FeCo5Ni12 in Cmmm, neutral Co vacancy (site 3 of 3), 36-atom cell, from the pure elements by HSE06 hybrid DFT (remark: doubtful: it includes the strain energy of another functional's geometry) => defect formation energy 1.6 eV
Cs2AuBi in Cmcm, neutral Cs interstitial, 32-site supercell, all Δμ = 0 relative to the elemental phases by r2SCAN meta-GGA (remark: doubtful) => defect formation energy 1.1 eV
Ti3Al7 in P-1, neutral Al vacancy (site 1 of 4), 30-atom cell, Al-rich by PET-MAD-S 1.6 (machine-learned potential) => defect formation energy 1.8 eV
Zr6PtPd in Pm-3, neutral Pt vacancy defect, 32-site supercell, all Δμ = 0 relative to the elemental phases by DFT (PBEsol) => defect formation energy 4.9 eV
Ca3Ga4Al2 in C2/m, neutral O in an interstitial position, 27-site supercell, all Δμ = 0 relative to the elemental phases by DFT (PBEsol) => defect formation energy -4.2 eV
ScNi2Si in P63/mmc, neutral Ni vacancy defect, 32-site supercell, all Δμ = 0 relative to the elemental phases by DFT-LDA (remark: doubtful: it includes the strain energy of another functional's geometry) => defect formation energy 1.8 eV
In7P2Sb5 in Cm, neutral antisite In on the Sb sublattice (site 4 of 5), 42-site supercell, all Δμ = 0 relative to the elemental phases by r2SCAN+D3(BJ) => defect formation energy 1.5 eV
trigonal Ge2Bi2Te5, neutral Li in an interstitial position, 36-site supercell, all Δμ = 0 relative to the elemental phases by r2SCAN+rVV10 => defect formation energy -1.0 eV
Hf4SnC2Bi in P-6m2, neutral O in an interstitial position, 32-site supercell, all Δμ = 0 relative to the elemental phases by HSE06 hybrid DFT (remark: doubtful: it includes the strain energy of another functional's geometry) => defect formation energy -2.1 eV
CsYCdBr6 in P312, neutral Cs interstitial, 27-atom cell, from the pure elements by MACE-MPA-0 (machine-learned potential) (remark: doubtful) => defect formation energy -1.4 eV
MgLa2Pd3As4 in P-4m2, neutral Pd vacancy defect (4-fold site), 40-site supercell, all Δμ = 0 relative to the elemental phases by DFT (PBEsol) => defect formation energy 1.4 eV
AgZn7Ga4 in P-3m1, neutral Ag vacancy defect, 48-site supercell, all Δμ = 0 relative to the elemental phases by r2SCAN meta-GGA => defect formation energy 0.6 eV
CsFeMo2O8 in P-3, neutral Cu in an interstitial position, 36-site supercell, all Δμ = 0 relative to the elemental phases by HSE06 hybrid DFT (remark: not the ground state; doubtful: it includes the strain energy of another functional's geometry) => defect formation energy 1.1 eV
HfZrAsP in P-6m2, neutral Hf vacancy defect, 32-site supercell, all Δμ = 0 relative to the elemental phases by DFT (PBEsol) => defect formation energy 3.7 eV
SnAl2O4 in Ama2, neutral Sn vacancy defect, 42-site supercell, all Δμ = 0 relative to the elemental phases by r2SCAN+rVV10 => defect formation energy 4.6 eV
Ti3TaRu2 in P4/mmm, neutral Ti vacancy defect (8-fold site), 24-site supercell, all Δμ = 0 relative to the elemental phases by PET-OMat-S (machine-learned potential) => defect formation energy 3.8 eV
In7P3As4 in Imm2, neutral Cu interstitial, 28-atom cell, from the pure elements by r2SCAN+rVV10 (remark: doubtful) => defect formation energy 1.8 eV
Ca2RhPt3 in R-3m, neutral C in an interstitial position, 24-site supercell, all Δμ = 0 relative to the elemental phases by DFT (PBEsol) => defect formation energy 2.5 eV
Rh3InPbS2 in R-3m, neutral Pb vacancy defect, 28-site supercell, all Δμ = 0 relative to the elemental phases by HSE06 hybrid DFT (remark: doubtful: it includes the strain energy of another functional's geometry) => defect formation energy 3.0 eV
InAl3As4 in P-4m2, neutral As vacancy (site 5 of 5), 32-atom cell, from the pure elements by PET-MAD-S 1.6 (machine-learned potential) => defect formation energy 4.1 eV
Hf8Ga2C3N3 in P-3m1, neutral H interstitial, 48-atom cell, from the pure elements by DFT (PBEsol) => defect formation energy -0.2 eV
ScGeSe in P4/nmm, neutral Se interstitial, 24-site supercell, all Δμ = 0 relative to the elemental phases by HSE06 hybrid DFT (remark: doubtful: it includes the strain energy of another functional's geometry) => defect formation energy 1.0 eV
Hf3FeCo2 in P-3m1, neutral antisite Hf on the Fe sublattice, 36-site supercell, all Δμ = 0 relative to the elemental phases by r2SCAN+rVV10 (remark: doubtful: it includes the strain energy of another functional's geometry) => defect formation energy 2.5 eV
Hg2NbF6 in P-31m, neutral F vacancy defect, 27-site supercell, all Δμ = 0 relative to the elemental phases by r2SCAN meta-GGA => defect formation energy 2.8 eV